Calculated properties

compound, space group, case, functional, result, measured
HfZr₂TiO₈, I-42m, -, MACE-MPA-0 (machine-learned potential), lowest q = 0 optical phonon frequency ν_opt (minus sign if imaginary) 89.10 1/cm, -
LiZnPSe4, I-4, -, PBEsol, harmonic average of the effective mass of holes over crystal directions 0.707 mₑ; G_Hill 11.45 GPa; Hill-averaged Young's modulus 29.97 GPa; C11 41.55 GPa; C12 13.53 GPa, -
MgZn₆Se₇, R3m, (0001) in-plane biaxial strain of -0.8%, PBE+D3(BJ), effective mass of electrons 0.11 mₑ, -
CrCo₂Al, Fm-3m, (111) in-plane biaxial strain of +0.5%, LDA, magnetization M 0.75 μB/atom, unstrained CrCo2Al (Fm-3m): saturation moment per atom = 0.388 μB (ground state)
Ir₂CoAl₃, C2/m, uniaxial strain ε = -2.4% along [010], PBEsol, cell volume per atom 12.7 Å³ per atom, -
SrCa, Pmma, -, PBEsol, a-axis lattice constant 6.630 Å; b-axis length 4.007 Å; unit-cell edge length c 6.966 Å; ρ_calc 2.292 g cm⁻³; average nearest-neighbor distance 3.975 Å; shortest Ca nearest-neighbor distance 3.975 Å, -
AlBN₂, P3m1, at 1.5 GPa, PBE+D3(BJ), relative volume variation -4.085 %, -
ReSSe, -, 2D slab, LDA, DOS within ~0.2 eV of E_F 0.538 states/eV per atom, -